Simulation summary

| crystal | case | method | remark | isotropic part of the ⁷⁵As hyperfine interaction [MHz] | ⁷⁵As dipolar hyperfine coupling A_dip (A∥ = A_iso + 2A_dip) [MHz] |
|---|---|---|---|---|---|
| cubic GaAs | Pt_i center, charge +1, spin 1/2, about C1 symmetry, nucleus: As with 4 Ga at 2.41 to 2.47 Å, 3.93 Å from the atom with the most spin | DD-PBE0 on HSE06 geometries | the isotropic part lacks core polarization | 14.4 | 11.7 |